Simulation summary

1. PdIn2 (space group Fm-3m), (331) surface: r²SCAN+rVV10 E_vac − EF 4.33 eV
2. Ta2InC(10-10) surface (space group P6_3/mmc, No. 194): DFT-r2SCAN E_vac − EF 3.92 eV
3. NiAs-type zirconium monotelluride(10-12) surface: DFT-r2SCAN E_vac − EF 3.66 eV
4. awaruite (FeNi3), (221) slab: DFT-r2SCAN E_vac − EF 4.55 eV
5. ZrNi4Pd(100) surface (space group F-43m, No. 216): DFT-r2SCAN E_vac − EF 4.73 eV
6. Y2MgGe2(310) surface (space group P4/mbm, No. 127): DFT-PBEsol E_vac − EF 3.66 eV
7. Pt4Cu3Si(001) surface (space group I4/mmm, No. 139): DFT-r2SCAN E_vac − EF 4.54 eV
8. Hf4NiN2(012) surface (space group Cmcm, No. 63), NM calculation: DFT-r2SCAN E_vac − EF 4.11 eV
9. Hf4AlP(111) surface (space group I422, No. 97): r²SCAN+rVV10 E_vac − EF 3.98 eV
10. Ti2Ge(332) surface (space group I4/mcm, No. 140): DFT-r2SCAN E_vac − EF 4.19 eV
11. Er5Pt3(10-12) surface (space group P6_3/mcm, No. 193): DFT-r2SCAN E_vac − EF 3.26 eV
12. YCo2GeC(110) surface (space group Cmcm, No. 63): DFT-r2SCAN E_vac − EF 3.02 eV
13. lutetium tetraboride (LuB4) (space group P4/mbm, No. 127), (221) slab: r²SCAN+rVV10 E_vac − EF 4.01 eV
14. Th4As3S(10-1) surface (space group P2/c, No. 13): DFT-r2SCAN E_vac − EF 2.91 eV
15. Y2In (space group Pnma), (101) surface: DFT-r2SCAN E_vac − EF 3.40 eV
16. Mg2IrGa3 (space group P63/mmc), (10-12) surface: DFT-r2SCAN E_vac − EF 3.81 eV